1. La5SrP6 (C2/m, no. 12): r²SCAN+rVV10 formation energy from the elements -1.67 eV/atom
2. PtRhCo (C2/m, no. 12): r2SCAN meta-GGA formation energy from the elements -0.07 eV/atom
3. SnGaRu2 (P4/mmm, no. 123): r2SCAN meta-GGA formation energy from the elements -0.19 eV/atom
4. YCeS2F2 (P4mm, no. 99): r2SCAN meta-GGA formation energy from the elements -3.33 eV/atom
5. Sn2Ag6Ca (P4/mmm, no. 123): r2SCAN meta-GGA formation energy from the elements -0.13 eV/atom
6. Na6VI8 (Fm-3m): r²SCAN+U+rVV10 formation energy from the elements -1.32 eV/atom
7. HfZr2Fe9 (R-3m): r2SCAN meta-GGA formation energy from the elements -0.13 eV/atom
8. PdRh2V (P4/mmm, no. 123): r2SCAN meta-GGA formation energy from the elements -0.30 eV/atom
9. CrIn2LiF6 (Fm-3m, no. 225): r²SCAN+U formation energy from the elements -2.56 eV/atom
10. AgCO2N3 (Pbcm, no. 57): r2SCAN meta-GGA formation energy from the elements 0.18 eV/atom
11. ZnNi12Sb3 (P4/mmm, no. 123): r2SCAN meta-GGA formation energy from the elements -0.11 eV/atom
12. Cu3Se2Cl2 (P2/m, no. 10): r2SCAN meta-GGA formation energy from the elements -0.41 eV/atom
13. MnNaSb (P4/nmm, no. 129): r2SCAN meta-GGA formation energy from the elements -0.52 eV/atom
14. ZnNi2CoSc4 (R-3m, no. 166): r2SCAN meta-GGA formation energy from the elements -0.40 eV/atom
15. Sc3Ni (Immm): r2SCAN meta-GGA formation energy from the elements -0.20 eV/atom
16. PtTlRbF6 (P312, no. 149): r2SCAN meta-GGA formation energy from the elements -2.05 eV/atom
17. BaCuSb2Te4 (Cmcm): r²SCAN+rVV10 formation energy from the elements -0.51 eV/atom
18. GdFePoO6 (P-31c): r²SCAN+U formation energy from the elements -1.91 eV/atom
19. Sr3Al2Ge4 (C2/m): r2SCAN meta-GGA formation energy from the elements -0.52 eV/atom
20. C10H8Cl2N8Zn (Cc): r²SCAN+rVV10 formation energy from the elements -0.17 eV/atom
21. GaRbH2AsO4F3 (C2/c, no. 15): r2SCAN meta-GGA formation energy from the elements -1.99 eV/atom
22. Ta5W (P4/mmm): r2SCAN meta-GGA formation energy from the elements -0.03 eV/atom
23. Sc6C3S2 (C2/m, no. 12): r2SCAN meta-GGA formation energy from the elements -1.30 eV/atom
24. Pd3BBi (Pm-3m, no. 221): r2SCAN meta-GGA formation energy from the elements -0.16 eV/atom